We ran DFT-r2SCAN on ordered Ga0.2In0.8P0.4As0.6 (Imm2) (+2% biaxial strain in the (001) plane) and found that its energy difference ΔE with respect to the unstrained lattice is 5.688 meV per atom and its mean in-plane stress (negative in compression) is 1.702 GPa.
We ran PET-OMat-S (machine-learned potential) on ordered Cd0.4Zn0.6Se0.6Te0.4 (R3m) (-1% biaxial strain in the (11-20) plane) and found that its energy difference ΔE with respect to the unstrained lattice is 1.477 meV per atom and its mean in-plane stress (negative in compression) is -0.844 GPa.
When B3N2P (Imm2) (+2.4% biaxial strain in the (100) plane) is calculated with SOGGA11, the energy difference ΔE with respect to the unstrained lattice is 19.14 meV per atom and the mean in-plane stress (negative in compression) is 16.60 GPa.
When BiLi2O6Ta (R3) (+1% biaxial strain in the (0001) plane) is calculated with DFT-PBEsol, the energy difference ΔE with respect to the unstrained lattice is 1.424 meV per atom and the mean in-plane stress (negative in compression) is 2.045 GPa.
When ordered Ga0.75Al0.25P0.25Sb0.75 (Cm) (+1% biaxial strain in the (010) plane) is calculated with r²SCAN+D4, the energy difference ΔE with respect to the unstrained lattice is 2.211 meV per atom and the mean in-plane stress (negative in compression) is 1.331 GPa.
When BeMgSe3Zn (P3m1) (+1.2% shear strain between [1-100] and [0001]) is calculated with DFT-PBEsol, the energy difference ΔE with respect to the unstrained lattice is 0.166 meV per atom and the σ_shear is 0.203 GPa.
When cesium hexachloroantimonate(V) (R-3) (-1.2% biaxial strain in the (0001) plane) is calculated with DFT-r2SCAN, the energy difference ΔE with respect to the unstrained lattice is 0.603 meV per atom and the mean in-plane stress (negative in compression) is -0.276 GPa.
We ran DFT-PBEsol on BGaP2 (P-4m2) (-1.6% uniaxial strain along [100]) and found that its energy difference ΔE with respect to the unstrained lattice is 2.825 meV per atom and its applied uniaxial stress (σ > 0 for tension) is -3.466 GPa.
We ran DFT-r2SCAN on RaSSrTe (R3m) (+1% uniaxial strain along [0001]) and found that its energy difference ΔE with respect to the unstrained lattice is 0.510 meV per atom and its applied uniaxial stress (σ > 0 for tension) is 0.451 GPa.
When Cu2ZnCdV2O8 (C2/m) (+3% biaxial strain in the (001) plane) is calculated with PET-OMat-S (machine-learned potential), the energy difference ΔE with respect to the unstrained lattice is 10.68 meV per atom and the mean in-plane stress (negative in compression) is 4.515 GPa.
We ran DFT-r2SCAN on Na3HF2 (Immm) (-1.6% uniaxial strain along [001]) and found that its energy difference ΔE with respect to the unstrained lattice is 0.720 meV per atom and its applied uniaxial stress (σ > 0 for tension) is -1.152 GPa.
When AlCsSSe (Ama2) (+1% uniaxial strain along [001]) is calculated with TM, the energy difference ΔE with respect to the unstrained lattice is 0.092 meV per atom and the applied uniaxial stress (σ > 0 for tension) is 0.103 GPa.
When MgZn4SSe4 (I-4m2) (+2% uniaxial strain along [001]) is calculated with optB88-vdW, the energy difference ΔE with respect to the unstrained lattice is 1.317 meV per atom and the applied uniaxial stress (σ > 0 for tension) is 0.895 GPa.
We ran PET-MAD-S 1.6 (machine-learned potential) on ordered Mg0.2Zn0.8Se (I-4m2) (-1.5% biaxial strain in the (001) plane) and found that its energy difference ΔE with respect to the unstrained lattice is 2.518 meV per atom and its mean in-plane stress (negative in compression) is -1.166 GPa.
When AgCaSi2Zn (I-4m2) (+1.5% biaxial strain in the (001) plane) is calculated with PET-OMat-S (machine-learned potential), the energy difference ΔE with respect to the unstrained lattice is 3.174 meV per atom and the mean in-plane stress (negative in compression) is 1.746 GPa.
When Cu2InMg3 (P4/mmm) (+0.75% biaxial strain in the (001) plane) is calculated with DFT-PBEsol (remark: doubtful: the k-mesh, or the interpolation on it, may be too coarse), the energy difference ΔE with respect to the unstrained lattice is 1.059 meV per atom and the mean in-plane stress (negative in compression) is 0.603 GPa.
When Zn2Cd4SeTe5 (P3m1) (-1.5% biaxial strain in the (0001) plane) is calculated with CHGNet 0.3.0 (machine-learned potential), the energy difference ΔE with respect to the unstrained lattice is 1.186 meV per atom and the mean in-plane stress (negative in compression) is -0.372 GPa.
We ran r²SCAN+rVV10 on Se5Sn3Te (R3) (-1.5% biaxial strain in the (0001) plane) and found that its energy difference ΔE with respect to the unstrained lattice is 4.847 meV per atom and its mean in-plane stress (negative in compression) is -1.937 GPa.
When HZnOF (Pnma) (+4.5% shear strain between [100] and [010]) is calculated with optPBE-vdW, the energy difference ΔE with respect to the unstrained lattice is 1.782 meV per atom and the σ_shear is 1.263 GPa.
When delafossite CuInO2 (R-3m) (+2.4% shear strain between [0001] and [1-100]) is calculated with SOGGA, the energy difference ΔE with respect to the unstrained lattice is 0.403 meV per atom and the σ_shear is 0.387 GPa.
When As2AuIn3Te2 (P-4m2) (+4.5% shear strain between [110] and [001]) is calculated with r²SCAN+SOC, the energy difference ΔE with respect to the unstrained lattice is 5.418 meV per atom and the σ_shear is 1.256 GPa.
We ran DFT-PBEsol on Cs3AgTe (P63/m) (-1.5% uniaxial strain along [0001], other dimensions held) and found that its energy difference ΔE with respect to the unstrained lattice is 1.097 meV per atom and its applied uniaxial stress (σ > 0 for tension) is -0.488 GPa.
We ran PET-OMat-S (machine-learned potential) on AlB3P2As2 (P3m1) (+2% biaxial strain in the (0001) plane, other dimensions held) and found that its energy difference ΔE with respect to the unstrained lattice is 8.412 meV per atom and its mean in-plane stress (negative in compression) is 4.417 GPa.
We ran BEEF-vdW on ordered Mg0.5Cd0.5S0.5Se0.5 (Pmm2) (+1.6% biaxial strain in the (010) plane, other dimensions held) and found that its energy difference ΔE with respect to the unstrained lattice is 4.047 meV per atom and its mean in-plane stress (negative in compression) is 1.652 GPa.